Calculated properties

crystal  space group  case  method  remark  log10 of the equilibrium association constant K = [XY]/([X][Y]) in dilute solution at 100 °C (pair and free-solute concentrations per host atom)  log10 of the equilibrium association constant K = [XY]/([X][Y]) in dilute solution at 400 °C (pair and free-solute concentrations per host atom)
copper (Cu)  Fm-3m  Si-F complex formed by replacing two Cu atoms with one Si and one F, periodic simulation cell of 108 sites  DFT (r2SCAN)  not checked against measurements; only an order of magnitude, with no vibrational entropy  1.5  0.8
CuAl2  I4/mcm  Ti-F pair (Ti on Al's site and interstitial F), θ phase structure, 96-site supercell  DFT (r2SCAN)  not checked against measurements; the interaction reaches far, so further shells and periodic images may matter; only an order of magnitude, with no vibrational entropy  3.3  2.2
elemental silver (Ag)  Fm-3m  In-Rh complex formed by replacing two Ag atoms with one In and one Rh, periodic simulation cell of 108 sites  PBEsol on rescaled r2SCAN geometries  not checked against measurements; only an order of magnitude, with no vibrational entropy  3.7  2.6
aluminum (Al)  Fm-3m  substitutional-interstitial Ru-N pair (Ru on the Al site), periodic simulation cell of 108 sites  PBEsol on rescaled r2SCAN geometries  not checked against measurements; takes r2SCAN's k-mesh correction, which is too large for this functional; may not be converged with the k-mesh; only an order of magnitude, with no vibrational entropy  2.3  1.8